First-principles data

Formula & System & Theory & Length of the reacting Hf–S bond in the transition-state structure [Å] & Length of the reacting Hf–Cl bond in the transition-state structure [Å] & Length of the reacting Cl–W bond in the transition-state structure [Å] \\
\hline
bare W(110) & reaction [C6H5S]* + HfCl4 → Cl* + [C6H5S]HfCl3* at a full inhibitor layer of benzenethiol (bound by PhSH → C6H5S* + ½ H2; 2.0 per nm²), less one molecule per cell,, 1.48 nm² cell & r2SCAN+rVV10 & 2.65 & 3.16 & 2.51 \\